Simulation summary

chalcopyrite lithium indium ditelluride; LAK; volume: 35 Å3/atom